DFT results

Calculations on SiHCl3_ads on tungsten (110) with rev-vdW-DF2 (remark: some starts fell apart, so it may be short-lived) yield a nearest surface W distance from adsorbate Cl of 2.81 Å, a d_max(Cl-Si) within the adsorbate of 2.07 Å and an adsorbate Si–H bond length of 1.48 Å.